Task: estimate the r2SCAN result for Zn2SnO4 (P4122) with W on 25% of the Sn sites (3.1×10²¹ cm⁻³) (periodic array of neutral dopants, at the undoped r2SCAN lattice, no spin-orbit coupling) (remark: the same calculation in HSE06 missed its lab check; dopant states pin the Fermi level, so the carrier count is an estimate).
Answer: absorption-edge blueshift of the pristine host in the rigid-band approximation (RBA) at equivalent electron doping 0.475 eV, rigid-band electron optical effective mass of the undoped host at equal carrier density 0.316 m₀ and unscreened intraband plasma energy ħω_p of the dopant-free host with the Fermi level rigidly shifted to the same electron density 0.971 eV

Q: What does HSE06 give for near-interfacial nitrogen vacancy in the HfO$_2$/GaN(0001) system (depth 1.5 Å in GaN, interface 1 = Ga-polar (0001) GaN meeting HfO$_2$, 4 Ga nearest neighbours) (remark: one site in one model; the defect moves or rebonds away from this site)?
A: The net spin magnetic moment in charge state +3 is 0.00 Bohr magnetons and the nearest Ga–Ga spacing across the vacancy for q = +3 is 3.11 Å.

Q: What does LAK ΔSCF on r2SCAN geometries give for an O atom (neighbours In at 2.00 Å (which has 5 O), In at 2.09 Å (5 O), In at 2.12 Å (6 O)) in amorphous mixed oxide of indium, gallium and zinc in the atomic proportions 10:1:1 (defect-free, melt-quenched sample 7) (remark: not checked against measurements; a learned potential made the glass)?
A: The O 1s core-level binding energy shift relative to the O average in the defect-free film is -0.23 eV.

Q: What does HISS give for a complex of a Mg atom occupying a Ga lattice site and a vacancy on the Ga sublattice in β-gallium oxide (at Ga sites with 4 O neighbors (average 1.84 Å) and 6 O neighbors (average 2.00 Å), spin moment 2 μB in the -2 charge state and 1 μB in the -3 charge state, with the -2 charge state in a metastable structure) (remark: the pair isn't bound at some charges; an unsure charge correction; its two charges lie on unlike sites; from an extrapolated curve; such barriers missed their lab check, and real ones can be far lower)?
A: The height of the crossing point above the initial-state minimum in the configuration coordinate diagram, electron capture at q = -2 is 0.25 eV.

Q: What does RPBE on rescaled r2SCAN geometries give for a freestanding 0.8-nm-thick (110)-oriented thin film of titanium disilicide (TiSi$_2$) [Cmcm] (atomic layers: 14, termination: Si on both faces, as-cut spacing to next Si layer: 0.40 Å, temperature: 300 K, transport direction: [1$\bar{1}$0]) (remark: not checked against measurements)?
A: The width-normalized ballistic conductance is 4.12 G₀/nm, the area-normalized ballistic conductance is 0.397 ×10¹⁵ S/m², the ballistic conductance per unit area relative to bulk is 1.67 and the fraction of bulk conductivity at the same constant scattering time is 1.22.

Task: estimate the r2SCAN molecular dynamics result for the recoil ejection of O from the surface of initially clean Al(110) surface with O at a coverage of 17.8 × 10¹⁴ cm⁻² (outermost O atom with 2 O-Al bonds to the surface, 10.77 eV recoil along the outward surface normal, 0.90 nm² cell, 0 K, single trajectory).
Answer: upward displacement of the O atom at 4.84 fs 0.54 Å, upward displacement of the O atom at 10.46 fs 1.07 Å, upward displacement of the O atom at 16.51 fs 1.50 Å, upward displacement of the O atom at 26.49 fs 2.02 Å, upward displacement of the O atom at 39.3 fs 2.55 Å and upward displacement of the O atom at 55.28 fs 3.06 Å

Q: What does r2SCAN+rVV10 give for a loss peak (mostly the O-H stretch of weakly hydrogen-bonded OH bonded to Si; the higher in wavenumber of 2 such) in the infrared difference spectrum (after less before, reacting groups only, field normal to the surface, 20 cm-1 line width) of the step O-H* + HfCp(NMe2)3 → O-Hf(C5H5)(NMe2)2* + HNMe2 on α-cristobalite SiO$_2$(101) slab bearing 4.9 single silanols (≡Si-OH) per square nanometer of surface (A$_{cell}$ = 1.6 nm²) (remark: not checked against measurements; the product may have lower forms)?
A: The IR intensity loss per cell (equivalent single line of the same peak height) is 7.8 km/mol.

Task: estimate the HISS result for N on O's site with added H near the interface of amorphous HfO2 on amorphous In2O3 (0.6 Å into the amorphous In2O3 from interface 1) (remark: one site in one model; a metastable level in HSE06; the glass itself may hold the carrier; the passivant doesn't stay bonded at the defect; includes a wider rearrangement of the stack; an unsure charge correction; its depth differs with its charge; the same calculation in HSE06 missed its lab check).
Answer: E(+5/+4) − E$_V$, with E$_V$ of amorphous In$_2$O$_3$ 2.40 eV and E(+4/+3) − E$_V$, with E$_V$ of amorphous In$_2$O$_3$ 2.56 eV

Q: What does HSE06 (partly with r2SCAN force constants) + T-matrix and Boltzmann transport give for Sr on C's site in C [Fd-3m] (charge +1, 3 unpaired electrons, no free-carrier scattering) (remark: the same calculation in r2SCAN missed its lab check on dopants that give free carriers; leaves out scattering by the defect's spin or reorientation; rough, as it's largely extrapolated to long waves; from a small supercell, whose images affect the defect strongly)?
A: The phonon heat conductivity for 1 × 10²¹ defects per cubic centimeter at 300 K is 104 W/(m K).

Task: estimate the HSE06 result for an O vacancy near the interface of HfO2 on Ga-terminated GaAs(001) (5.7 Å into the amorphous HfO2 from interface 2, the lower cation-terminated (001) face of GaAs against HfO2, at a site bonded to 3 Hf) (remark: one site in one model; this method missed its lab check).
Answer: 177Hf isotropic hyperfine interaction at the main spin-bearing atom, charge state +1 238.9 MHz

Q: What does LAK on r2SCAN geometries give for an In atom (bonded to 6 O; 3.99 Å from the defect) at an O vacancy holding two H (charge +2; as one H on metal and a hydroxyl; the missing O was bonded to 2 In, 1 Ga and 1 Zn; nearest metals Zn at 2.0 Å, In at 2.2 Å, In at 2.3 Å, Ga at 2.5 Å and In at 3.4 Å) in amorphous In-Ga-Zn oxide (In:Ga:Zn = 1:2:1) (remark: such values missed their lab check, which had only other elements; a learned potential made the glass)?
A: The ¹¹⁵In quadrupolar coupling constant C_Q is -260 MHz.

Q: What does ωB97M-V//ωB97X-D3(BJ) give for the bimolecular gas-phase insertion step SiF$_2$ + Ti(CH$_3$)Cl$_3$ → Ti(SiClF$_2$)(CH$_3$)Cl$_2$?
A: The Eckart κ(T) for the highest transition state at T = 100 °C is 1, the Eckart κ(T) for the highest transition state at T = 200 °C is 1, the Eckart κ(T) for the highest transition state at T = 300 °C is 1 and the Eckart κ(T) for the highest transition state at T = 400 °C is 1.

Q: What does ωB97M-V//ωB97X-D3(BJ) give for the exchange reaction ZrCl$_4$(g) + In(CH$_3$)$_3$(g) → Zr(CH$_3$)Cl$_3$(g) + In(CH$_3$)$_2$Cl(g) (remark: not checked against measurements)?
A: The H(products) − H(reactants) at 298 K is 21.4 kJ mol⁻¹, the free enthalpy of reaction Δ$_r$G at 100 °C and 1 bar is 17.8 kJ mol⁻¹, the free enthalpy of reaction Δ$_r$G at 200 °C and 1 bar is 16.4 kJ mol⁻¹, the free enthalpy of reaction Δ$_r$G at 300 °C and 1 bar is 14.9 kJ mol⁻¹ and the free enthalpy of reaction Δ$_r$G at 400 °C and 1 bar is 13.4 kJ mol⁻¹.

Q: What does RPBE ΔSCF on r2SCAN+rVV10 geometries give for a C atom (bonded to H and 2 O) of intact adsorbed HCOOH on clean Cu(100) surface (adsorbed at a surface density of 0.99 × 10¹⁴ per cm²) (remark: not checked against measurements)?
A: The ΔBE(C 1s) vs. C bonded to H and 2 O in HCOOH(g) (adsorbate-free surface work function added) is -3.63 eV.

Q: What does HSE06-D3(BJ)//r2SCAN+rVV10 give for the etch step *AlF + *O + HF(g) + HF(g) → *AlF-F + *O-H + HF(g), where F is shared with Al (HF splitting its H-F bond over AlF and O, with a second HF as the proton's relay) on α-Al$_2$O$_3$(1$\bar{1}$02) fluorinated to 8.2 terminal F and 8.2 bridging F per nm² (at a site with one Al that starts bonded to O at 1.83, O at 1.85, O at 1.88, O at 1.94, O at 2.00 and F at 1.93 Å, 1.22 nm² cell) (remark: not checked against measurements; a barrierless path may exist; a higher saddle may lie on the way; other bonds change too; the barrier may be largely the molecule's release from another site; the product isn't quite the equation's; the saddle covers only a later part of the step; the saddle covers only part of the step; the surface is metastable, as it has a lower form)?
A: The energy barrier for the back reaction from the adsorbed product complex is 2.40 eV.

Q: What does r2SCAN molecular dynamics give for the recoil ejection of Hf from the surface of initially bare monoclinic HfO2(-111), then modified (O replaced by 2 Br: 3.1 per nm²) (kick along the outward normal to the Hf atom, which has 5 Hf-O and 2 Hf-Br bonds to the surface and lies 2.43 Å below the highest atom, 1.31 nm² cell at 0 K, one trajectory after a recoil of 18.24 eV, the departing fragment being the kicked atoms with any ligands that hung on them, less any that have broken away) (remark: may be off, as the trajectory didn't conserve energy well)?
A: The Δz of the departing fragment at 172.72 fs is 3.52 Å, the Δz of the departing fragment at 271.72 fs is 4.02 Å, the Δz of the departing fragment at 316.24 fs is 4.51 Å and the Δz of the departing fragment at 365.6 fs is 5.00 Å.

Task: estimate the PBEsol on r2SCAN geometries result for zirconium in place of an hafnium atom in amorphous Hf$_{41}$Si$_{11}$N$_{48}$ (avg. over sites) (remark: not checked against measurements; a learned potential made the glass; sites were chosen for an easy hop of the host's atom).
Answer: binding energy with an adjacent hafnium vacancy, positive when binding is favorable 0.01 eV, jump barrier into an adjacent hafnium vacancy 1.76 eV and vacancy-mechanism activation energy referenced to Hf self-diffusion, ΔE$_m$ − E$_b$ with E$_b$ positive for attraction -0.02 eV

Task: estimate the r2SCAN+rVV10 on rev-vdW-DF2 geometries result for an ordered monolayer of the thiol C6H5F9S (R-SH → RS* + H*, R = 1H,1H,2H,2H-perfluorohexyl, H* on a surface anion) on adsorbate-free rutile-type SnO$_2$(110) (packing density 3.11 molecules/nm², 2 per supercell) (remark: not checked against measurements; sensitive to the slab's thickness).
Answer: average reaction energy per adsorbate (uncoated surface and gas as reference, negative = favourable) -2.56 eV

Task: estimate the r2SCAN+rVV10 on rescaled rev-vdW-DF2 geometries result for the Al/Rh-terminated (110) face of RhAl with one scandium atom substituted at a top-layer aluminum site (remark: the same calculation in rev-vdW-DF2 missed its lab check on pure metals).
Answer: formation energy of substitutional Sc on the Al site (referenced to the elemental solids) -0.33 eV and E$_{seg}$ (vs. equivalent site 4.3 Å deep, negative when this site is preferred) -0.56 eV

Task: estimate the harmonic transition-state theory on r2SCAN+rVV10//rev-vdW-DF2 result for the reaction Ru(chd)(CO)3* → Ru(CO)3* + chd* on Ru(10-15) precovered with 11.8 H per nm² (1.69 nm² cell, chd: 1,3-cyclohexadiene) (remark: the same calculation in rev-vdW-DF2 missed its lab check on clean surfaces' barriers; an adsorbed state may be short-lived; DFT didn't follow the whole path; may be too fast, as any rise to the separated fragments isn't counted).
Answer: log10 k$_{fwd}$ (s⁻¹) at 200 °C 2.7, log10 k$_{fwd}$ (s⁻¹) at 300 °C 4.9 and log10 k$_{fwd}$ (s⁻¹) at 400 °C 6.5

Task: estimate the HSE06 result for an Ag atom occupying a Hf lattice site in ordered Hf$_{0.5}$Zr$_{0.5}$O$_2$ [Pc] (polar orthorhombic phase, Hf and Zr in alternate (001) planes, charge +1, spin 1, about C1 symmetry, nucleus: Ag with 5 O at 1.98 to 2.52 Å, part of the defect, 2.52 Å from the atom with the most spin) (remark: a lower, rearranged state exists).
Answer: spin-up minus spin-down electron count in the atom's Voronoi cell 0.065 electrons, net s-electron spin within the atom's projector augmented-wave sphere -0.002 electrons, l = 1 component of the spin population in the atom's PAW sphere -0.001 electrons, integrated d spin density inside the atomic PAW sphere 0.069 electrons and f-orbital spin population in the atom's PAW sphere 0.001 electrons

Task: estimate the LAK on r2SCAN geometries result for GaSb (F-43m) with S on 3.12% of the Sb sites (5.5×10²⁰ cm⁻³) (periodic array of neutral dopants, at the undoped r2SCAN+rVV10 lattice, no spin-orbit coupling) (remark: not checked against measurements).
Answer: electron–dopant scattering potential (rms matrix element × cell volume) for states 0.89 Å⁻¹ apart and 0.14 eV from the band edge 220 eV Å³

Task: estimate the HSE06 on r2SCAN geometries result for an O atom (bonded to 1 In and 2 Ga; 3.63 Å from the defect) at interstitial H (charge +1; as a hydroxyl; nearest metals Ga at 2.4 Å, Ga at 2.5 Å, In at 3.0 Å, Ga at 3.2 Å and Ga at 3.3 Å) in non-crystalline In-Ga oxide of metal composition In:Ga = 1:2 (remark: such values missed their lab check; a learned potential made the glass; includes a lasting rearrangement of the glass).
Answer: electric quadrupole coupling constant C_Q of the O-17 nucleus 3.97 MHz

Task: estimate the PBEsol result for the band of the antisymmetric Si-Cl stretch of Cl bonded to Si (one mode per cell) at the reacting site after the step SiHCl3(g) → SiHCl2* + Cl* (at two bonded surface atoms (bare Ge and bare Ge)) on (110)-oriented silicon with hydrogen surface termination outside the reaction site (A$_{cell}$ = 1.3 nm²) (remark: not checked against measurements; the product may have lower forms; rough, from few k-points).
Answer: per-cell infrared absorption intensity summed over x and y in the surface plane 130 km/mol

Q: What does G0W0@ωB97X-D3(BJ)//ωB97X-D3(BJ) give for gaseous SnCl2(thf) (name: dichloro(tetrahydrofuran)tin) (remark: not checked against measurements)?
A: The vertical ionization energy from occupied level 8 (counted from the HOMO, degenerate levels as one) is 13.0 eV, the vertical ionization energy from occupied level 9 (counted from the HOMO, degenerate levels as one) is 13.0 eV, the vertical ionization energy from occupied level 10 (counted from the HOMO, degenerate levels as one) is 13.5 eV, the vertical ionization energy from occupied level 11 (counted from the HOMO, degenerate levels as one) is 13.5 eV, the vertical ionization energy from occupied level 12 (counted from the HOMO, degenerate levels as one) is 14.8 eV and the vertical ionization energy from occupied level 13 (counted from the HOMO, degenerate levels as one) is 15.3 eV.

Task: estimate the HSE06 on r2SCAN geometries result for an In atom (bonded to 6 O; 3.99 Å from the defect) at an O vacancy holding one H (charge -1; as H on metal; the missing O was bonded to 3 In and 1 Zn; nearest metals In at 1.8 Å, In at 2.3 Å, Zn at 2.7 Å, In at 3.7 Å and In at 3.8 Å) in non-crystalline In-Zn oxide of metal composition In:Zn = 2:1 (remark: such values missed their lab check, which had only other elements; a learned potential made the glass; it may ionize in a larger cell; metals trap two of the electrons, and in HSE06 such forms are almost never as stable as charge +1).
Answer: ¹¹⁵In quadrupolar coupling constant C_Q 207 MHz

Q: What does r2SCAN give for a Zn atom (with a share of the trapped electrons; neighbours O at 1.94, 1.96 and 2.09 Å; nearest metal Ga at 2.43 Å; 4.21 Å from the defect) at interstitial H (charge -1; as a hydroxyl; nearest metals Ga at 2.5 Å, Zn at 2.5 Å, In at 3.0 Å, In at 3.0 Å and Ga at 3.0 Å) in amorphous mixed oxide of indium, gallium and zinc in the atomic proportions 1:3:6 (remark: a learned potential made the glass; it may ionize in a larger cell; metals trap two of the electrons, and in HSE06 such forms are almost never as stable as charge +1)?
A: The n$_s$(defect) − n$_s$(no defect) within the same atom's sphere is 0.06.

Task: estimate the r2SCAN on HSE06 geometries result for Te on As's site next to a vacancy of Ga in zinc-blende GaAs [F-43m] (charge 0, spin 1, about C3v symmetry, nucleus: Te with 3 Ga at 2.64 Å, part of the defect, 3.68 Å from the atom with the most spin) (remark: the ground state is unsure; probably depends on the cell's size; rough, as it's sensitive to the k-mesh; the isotropic part lacks core polarization; in a test radical the isotropic part was over 25% off the all-electron value).
Answer: isotropic ¹²⁵Te hyperfine coupling a 3.64 MHz and anisotropic ¹²⁵Te hyperfine constant b (A∥ = a + 2b) 4.14 MHz

Q: What does PW6B95-D3(BJ)//ωB97X-D3(BJ) give for the reactant complex of the gas-phase oxidative addition Rh(MeCp) + SiHCl3 → RhH(SiCl3)(MeCp) (triplet state) (remark: not checked against measurements)?
A: The relative enthalpy ΔH at 298 K (isolated reactants taken as zero) is -76.7 kJ mol⁻¹.

Task: estimate the PBEsol on r2SCAN geometries result for La on Cu's site in amorphous Cu50Zr50 (mean over sites) (remark: not checked against measurements; a learned potential made the glass; only 1 site gave a value; sites were chosen for an easy hop of the host's atom).
Answer: jump barrier into an adjacent copper vacancy 0.12 eV

Q: What does r2SCAN+rVV10 give for one triplet O2 molecule in vitreous Hf$_2$Si$_2$O$_5$N$_2$ (closest guest–host pair O···O at 2.32 Å, in one cell's bottleneck centred 1.77 Å from the nearest atom of the glass without the guest) (remark: not checked against measurements; a learned potential made the glass; bonds of the glass change; the search can miss sites where the gas takes an electron or reacts; for the intact gas, which may also react with the glass; what the saddle joins is unconfirmed; the top is approximate, as no saddle converged)?
A: The energy barrier for permeation from the gas phase to the highest saddle point on the most favourable path through the glass is 2.63 eV, the percolation barrier for diffusion through the glass, measured from the deepest site is 2.71 eV and the ΔZPE (permeation barrier) is 0.06 eV.

Task: estimate the r2SCAN result for lithium in place of an titanium atom in amorphous Ti$_{42}$Si$_8$N$_{50}$ (avg. over sites) (remark: a learned potential made the glass).
Answer: Bader charge of Li 0.88 e, V$_{Bader}$(Li) 3.1 Å^3, magnetic moment of Li 0 Bohr magnetons and nearest-neighbor distance of Li 1.99 Å